Computed values

HSE06 predicts that Bi at the Ca position (BiCa) (site 3 of 3) in CaGeO₃ wollastonite (space group #2) (1 in 6) has a calculated largest energy gap near the Fermi level of 4.500 eV and a calculated HOMO-LUMO gap of 0.000 eV.

PBEsol predicts that Pb at the In position (Pb_{In}) (site 1 of 2) in monoclinic VInO₄ (space group #12) (1 in 4) has a calculated largest energy gap near the Fermi level of 1.598 eV and a calculated HOMO-LUMO gap of 0.100 eV.

DSH gives vanadium at the In position in corundum-type In₂O₃ (space group #167) (1 in 16) (remark: doubtful) a calculated largest energy gap near the Fermi level of 3.011 eV and a calculated HOMO-LUMO gap of 3.011 eV. When undoped In2O3 (corundum type, R-3c) is measured, the band gap is 3.0 eV (approximate).

AM05 predicts that Bi at the Sn position (BiSn) in SnHgCu₂Se₄ (space group #31) (1 in 4) has a calculated largest energy gap near the Fermi level of 0.325 eV and a calculated HOMO-LUMO gap of 0.000 eV. When undoped SnHgCu2Se4 (stannite, I-42m) is measured, the band gap is 0.17 eV (300 K, direct).

r2SCAN gives Nb₂Gd₂PO₇ (space group #1) (far pair) a calculated largest energy gap near the Fermi level of 1.623 eV and a calculated HOMO-LUMO gap of 1.623 eV.

HSE06+D3(BJ) gives In2Ga6Se7S (space group P3m1) a calculated largest energy gap near the Fermi level of 1.593 eV and a calculated HOMO-LUMO gap of 1.593 eV.

optB86b-vdW gives Cd at the Hf position (CdHf) in tetragonal HfSrO₃ (space group #140) (1 in 6) a calculated largest energy gap near the Fermi level of 3.903 eV and a calculated HOMO-LUMO gap of 0.000 eV. When undoped HfSrO3 (cubic perovskite, Pm-3m) is measured, the band gap is 6.1 eV.

HISS gives Au at the Cu position (AuCu) in CuI₂O₆ (space group #4) (1 in 4) (remark: doubtful) a calculated largest energy gap near the Fermi level of 3.101 eV.

HSE12s+SOC predicts that the neutral Sn self-interstitial (Snᵢ) in Zn₂SnCs₂Te₄ (space group #2) (27-atom cell) has a calculated largest energy gap near the Fermi level of 0.645 eV and a calculated HOMO-LUMO gap of 0.645 eV.

ωB97X predicts that N at the P position (NP) in MgP₂H₁₀O₁₀ (space group #2) (1 in 4) has a calculated largest energy gap near the Fermi level of 11.77 eV and a calculated HOMO-LUMO gap of 11.77 eV.

HSE06 predicts that a neutral Zn vacancy (VZn) (site 6 of 7) in Zn₇S₅SeTe (space group #160) (42-atom cell) (remark: doubtful: the k-mesh, or the interpolation on it, may be too coarse) has a calculated largest energy gap near the Fermi level of 1.589 eV, a net spin magnetic moment per cell of 0.500 Bohr magnetons and a largest atomic spin magnetic moment of 0.078 Bohr magnetons.

HISS predicts that Si at the B position (SiB) in dolomite-type MnB₂SnO₆ (1 in 8) has a calculated largest energy gap near the Fermi level of 2.528 eV, a calculated HOMO-LUMO gap of 1.587 eV, a net spin magnetic moment per cell of 19 Bohr magnetons and a largest atomic spin magnetic moment of 4.473 Bohr magnetons.

DSH predicts that the neutral F self-interstitial (Fᵢ) in artroeite (H₂PbAlO₂F₃) (36-atom cell) has a calculated largest energy gap near the Fermi level of 4.620 eV, a calculated HOMO-LUMO gap of 3.185 eV, a net spin magnetic moment per cell of 1 Bohr magnetons and a largest atomic spin magnetic moment of 0.234 Bohr magnetons.

HSE06 predicts that Hf at the Sb position (HfSb) (site 2 of 2) in GeSb₂Te₄ (space group #160) (1 in 8) has a calculated largest energy gap near the Fermi level of 0.470 eV and a calculated HOMO-LUMO gap of 0.000 eV.

PBEsol gives a neutral Hg vacancy (VHg) (next to 2 S and 2 Te) in Hg₂MgSTe₂ (space group #8) (36-atom cell) a calculated largest energy gap near the Fermi level of 0.408 eV and a calculated HOMO-LUMO gap of 0.408 eV.

HSE06 predicts that Be at the Al position (BeAl) (next to 1 N) in Al₆C₃N₂ (space group #166) (1 in 24) has a calculated largest energy gap near the Fermi level of 1.435 eV and a calculated HOMO-LUMO gap of 0.000 eV.

DD-r²SCANH predicts that chalcopyrite-type ZnSiP₂ has a calculated largest energy gap near the Fermi level of 2.071 eV and a calculated HOMO-LUMO gap of 2.071 eV. Experiment gives it a band gap of 2.07 eV (chalcopyrite, pseudodirect).

r2SCAN gives S substituting for P (site 1 of 2) in Ga4NP3 (space group Pmm2) (1 in 12) a calculated largest energy gap near the Fermi level of 0.330 eV and a calculated HOMO-LUMO gap of 0.000 eV.

mBEEF predicts that Al₃InP₂Sb₂ (space group #35) has a calculated largest energy gap near the Fermi level of 0.959 eV and a calculated HOMO-LUMO gap of 0.959 eV.

LDA predicts that a 2D form of AsP has a calculated largest energy gap near the Fermi level of 1.869 eV and a calculated HOMO-LUMO gap of 1.869 eV.

HSE06 gives a 2D form of UB₂O₆ a calculated largest energy gap near the Fermi level of 4.974 eV and a calculated HOMO-LUMO gap of 4.974 eV.

PBEsol+D3 predicts that Bi at the Mg position (BiMg) (site 2 of 2) in MgS (space group #59) (1 in 24) (remark: doubtful) has a calculated largest energy gap near the Fermi level of 1.293 eV.

HSE06 gives Cl at the O position (ClO) (site 2 of 4) in TeSO₄ (space group #9) (1 in 16) a calculated largest energy gap near the Fermi level of 2.233 eV, a calculated HOMO-LUMO gap of 2.233 eV, a net spin magnetic moment per cell of 1 Bohr magnetons and a largest atomic spin magnetic moment of 0.187 Bohr magnetons.

HSE06 gives Bi at the Cd position (BiCd) (site 1 of 2) in Cd₃MgTe₄ (space group #38) (8.33% Bi) a calculated largest energy gap near the Fermi level of 0.942 eV, a calculated HOMO-LUMO gap of 0.515 eV, a net spin magnetic moment per cell of 0.999 Bohr magnetons and a largest atomic spin magnetic moment of 0.328 Bohr magnetons.